Calculated properties

Within PBEsol, GdSI (space group No. 59) is found to have a PBEsol saturation magnetization μ_0M_s of 0.00 T.